[SevenNet-l3i5 (machine-learned potential)] Pb4PtO6 [R-3c]: enthalpy of formation = -0.86 eV atom⁻¹
[PBE] ScGaN2 [P3m1], -2% biaxial strain in the (11-20) plane: calculated energy gap = 1.98 eV
[PET-MAD-S 1.6 (machine-learned potential)] In3NP2 [P3m1]: mean atomic volume = 22.1 Å3/atom
[RPBE] ordered Si0.5Sn0.5 [C2/c]: enthalpy of formation = 0.12 eV atom⁻¹
[MACE-MPA-0 (machine-learned potential)] Mg5HgTe6 [P3m1]: enthalpy of formation = -0.78 eV atom⁻¹
[HSE06@PBE] GeZrO3 [Amm2], in the GeSnO3 lattice: calculated energy gap = 3.52 eV
[PBE] zinc-blende ZnS [F-43m], -1.5% biaxial strain in the (001) plane: density = 4.084 g/cm^3, mean nearest-neighbor separation = 2.344 angstrom, distance from sulfur to the closest atom in its first coordination shell = 2.344 angstrom, distance from S to its farthest first-shell neighbor = 2.344 angstrom, out-of-plane strain normal to (001) = 1.756 %; vs expt.: unstrained ZnS (β, F-43m): density 4.09 g/cm³ (300 K)
[SevenNet-l3i5 (machine-learned potential)] BaCaTi2O6 [P4mm]: C11 = 256.7 GPa, C12 = 112.7 GPa, C13 = 72.46 GPa, C33 = 61.04 GPa, C44 = -929.0 GPa